Computed values

When Ga1 N4 Y3 (R-3m) (lattice parameters set to Y3ScN4 values) is calculated with PBEsol, the C11 is 267.4 GPa, the C12 is 127.3 GPa, the C13 is 63.66 GPa, the C33 is 318.0 GPa and the C44 is 48.47 GPa.